Within RPBE//r²SCAN+rVV10, the reaction O-Co(C5H5)* + MeOH → O-Co(OMe)* + CpH (co-reactant's ligand exchange; following O-H* + CoCp2 → O-Co(C5H5)* + CpH; the grafted Co is bonded to one O and one OH of the surface) on α-cristobalite SiO2(101) surface with a single-silanol density of 4.9 nm⁻² (periodic surface cell, 1.63 nm²) (remark: r2SCAN+rVV10 missed its lab check on barriers; a spin crossing wasn't calculated; its electronic state is in doubt; the reference surface isn't in its lowest form; the reference surface relaxed to a lower form) is found to have an activation energy from the adsorbed state of 1.48 eV and an effective energy barrier including the desorption step (largest climb from any state to any later state) of 1.48 eV.